- orthorhombic Sc5Ge4 (Pnma): r2SCAN (remark: without LO-TO splitting) highest-frequency Γ mode without LO–TO splitting 279 cm-1
- leonardsenite (MgAlF5·2H2O): r2SCAN (remark: without LO-TO splitting) highest-frequency Γ mode without LO–TO splitting 3668 cm-1
- monoclinic Gd8Sn3O8 (C2/m): r2SCAN (remark: has imaginary modes; without LO-TO splitting) highest-frequency Γ mode without LO–TO splitting 547 cm-1
- trigonal KNaSO4 (P3m1): r2SCAN (remark: has imaginary modes; without LO-TO splitting) highest-frequency Γ mode without LO–TO splitting 1212 cm-1
- monoclinic Ca2Ti3O8 (C2/m): r2SCAN (remark: without LO-TO splitting) highest-frequency Γ mode without LO–TO splitting 697 cm-1
- CsTbS2 (P63/mmc): r2SCAN+rVV10 (remark: without LO-TO splitting) highest-frequency Γ mode without LO–TO splitting 289 cm-1
- orthorhombic Mg3Sn2O7 (Cmc21): r2SCAN (remark: has imaginary modes; without LO-TO splitting) highest-frequency Γ mode without LO–TO splitting 709 cm-1
- trigonal Ba2PdCrO6 (P-3m1): r2SCAN+U (remark: has imaginary modes; without LO-TO splitting) highest-frequency Γ mode without LO–TO splitting 634 cm-1
- La2YTaO7 (Cmcm): r2SCAN (remark: has imaginary modes; without LO-TO splitting) highest-frequency Γ mode without LO–TO splitting 851 cm-1
- Ca2TaWO6 (R3): r2SCAN+U (remark: without LO-TO splitting) highest-frequency Γ mode without LO–TO splitting 806 cm-1
- Bi2(SO4)3 (C2/c): r2SCAN (remark: without LO-TO splitting) highest-frequency Γ mode without LO–TO splitting 1201 cm-1
- monoclinic VSbO5 (C2/c): r2SCAN (remark: without LO-TO splitting) highest-frequency Γ mode without LO–TO splitting 960 cm-1
- monoclinic Tl2ZrSe3 (P21/m): r2SCAN+rVV10 (remark: without LO-TO splitting) highest-frequency Γ mode without LO–TO splitting 227 cm-1
- BaSn(PO4)2 (C2/m): r2SCAN (remark: without LO-TO splitting) highest-frequency Γ mode without LO–TO splitting 1187 cm-1
- SnV2O6 (P-31m): r2SCAN+U (remark: without LO-TO splitting) highest-frequency Γ mode without LO–TO splitting 739 cm-1
- cubic Sr2Ge (distrontium germanide) (Fm-3m): r2SCAN (remark: without LO-TO splitting) highest-frequency Γ mode without LO–TO splitting 124 cm-1
- rhombohedral Ba3WO6 (tribarium tungstate) (R-3): r2SCAN (remark: without LO-TO splitting) highest-frequency Γ mode without LO–TO splitting 767 cm-1
- Ag4TiSe4 (I-42m): r2SCAN+rVV10 (remark: has imaginary modes; without LO-TO splitting) highest-frequency Γ mode without LO–TO splitting 304 cm-1
- ZnSnF6 (R-3): r2SCAN (remark: without LO-TO splitting) highest-frequency Γ mode without LO–TO splitting 617 cm-1
- triclinic BiMnVO5 (P-1): r2SCAN+U (remark: without LO-TO splitting) highest-frequency Γ mode without LO–TO splitting 867 cm-1
- monoclinic Tl2Sr3I8 (C2/m): r2SCAN+rVV10 (remark: without LO-TO splitting) highest-frequency Γ mode without LO–TO splitting 140 cm-1
- AuSO4 (P-1): r2SCAN+rVV10 (remark: without LO-TO splitting) highest-frequency Γ mode without LO–TO splitting 1281 cm-1
- cristobalite-type BAsO4 (I-4): r2SCAN (remark: without LO-TO splitting) highest-frequency Γ mode without LO–TO splitting 980 cm-1
- triclinic MgVSiO5 (P1): r2SCAN+U (remark: without LO-TO splitting) highest-frequency Γ mode without LO–TO splitting 998 cm-1